Calculated properties

At the RPBE level, rhombohedral NaNi2Pt4Au3(0001) surface (space group R-3m, rhombohedral) (slab: large) shows a RPBE ΔE_ads(*O) of 2.16 eV, a RPBE adsorption energy of OOH of 3.89 eV and a RPBE adsorption energy of O relative to that of OOH of -1.72 eV. At the RPBE level, tetragonal PrNi2Sb2(112) surface (space group P4/nmm, tetragonal) shows a RPBE ΔE_ads(*O) of -0.25 eV, a RPBE adsorption energy of CO of -1.45 eV and a RPBE adsorption energy of O relative to that of CO of 1.19 eV.